First-principles data

Within r2SCAN+rVV10, a film of CuScO2(10-10) on BaHCl(101) is found to have an interfacial work of separation of 0.642 J/m2, a smallest cross-interface atomic separation of 2.06 angstrom and an interface dipole potential of 0.0103 eV.
Fm-3m Pt(100) on I4/mmm SrGa4(112) was studied in r2SCAN+rVV10, where its interfacial work of separation equals 3.91 J/m2, its smallest cross-interface atomic separation equals 2.47 angstrom and its ΔΦ (Pt relative to SrGa4) equals 1.99 eV.
Within r2SCAN+rVV10, a film of rhombohedral InSe(0001) on InP(111)A, coincidence cell 2 is found to have an interfacial work of separation of 0.525 J/m2, a smallest cross-interface atomic separation of 2.36 angstrom and an interface dipole potential of 0.460 eV.
Within r2SCAN+rVV10, a film of Ta(110) on rhombohedral Al2O3(0001), coincidence cell 3 (remark: this method failed a lab check: work of separation) is found to have an interfacial work of separation of 1.72 J/m2.